DFT results

Tersoff (force field) run on Ge (P42/mnm) finished: relative energy (diamond lattice taken as zero) = 204.4 meV/atom